A15 Mo3Pt (space group Pm-3n, no. 223), Si incorporated on the Pt sublattice, 1 in 8; r²SCAN; density of states within about 0.4 eV of the Fermi level: 0.884 states/eV per atom
Ta3VPt4 (space group Fmm2); HSEsol; density of states within about 0.4 eV of the Fermi level: 0.390 states/eV per atom; spin polarisation near the Fermi level: -30.85 %; largest spin moment on one atom: 1.669 μB; energy of mixing from VPt and TaPt in the Pmma structure: -82.82 meV/atom
MgFeIr2 (space group P4/mmm, no. 123), Ru incorporated on the Fe sublattice, 1 in 8; MS1; density of states within about 0.4 eV of the Fermi level: 0.743 states/eV per atom; spin polarisation near the Fermi level: 6.85 %; net spin moment of the cell: 1.583 μB; largest spin moment on one atom: 2.501 μB
Ta7Cu6 (space group R-3m, no. 166), Hf incorporated on the Ta sublattice (12-fold site), 1 in 28; r²SCAN; density of states within about 0.4 eV of the Fermi level: 0.726 states/eV per atom